First-principles data

| Compound | Symmetry | System | Theory | Remark | Result | experiment |
|---|---|---|---|---|---|---|
| Sc4AlN5 | Immm, orthorhombic | - | DFT-PBEsol | - | E_form -1.88 eV/atom | - |
| HfZr3O8 | Pmm2, orthorhombic | neutral zirconium monovacancy (VZr) (site 1 of 2), 24-atom cell, from the pure elements | DFT-PBE | - | ΔE_f 15.87 eV | - |
| Ga3AlAs4 (11-20) surface | P3m1, trigonal | 10.0 Å film | DFT-r2SCAN | - | electron affinity χ 3.82 eV | - |
| sphalerite-type cadmium telluride (1 1 0) surface | - | 7.0 Å film | PBEsol+D3(BJ) | - | computed E_g 1.61 eV | bulk CdTe (F-43m): band gap 1.47 eV (300 K) |
| nevskite (bismuth monoselenide) | P-3m1, trigonal | lead atom occupying a bismuth lattice site (PbBi) (site 1 of 3), 1 in 18 | PBE0 | doubtful | total spin magnetic moment of the cell 0.008 Bohr magnetons; maximum local spin moment 0.001 Bohr magnetons | - |
| lanthanum oxyiodide | P4/nmm, tetragonal | nanosheet, 1 layer | r²SCAN+D3(BJ) | - | mean nearest-neighbour distance 2.756 Å; vertical height h between the lowest and highest atoms 6.188 Å; a 4.139 Å | - |
| hexagonal molybdenum phosphide (11-20) surface | - | 4.8 Å film | DFT-PBE | doubtful: it includes the strain energy of another functional's geometry | E_surf 2.33 J m⁻² | - |
| Zn2PBr | P3m1, trigonal | nanosheet, 1 layer | PBE+D3(BJ) | doubtful | electron affinity χ 3.87 eV | - |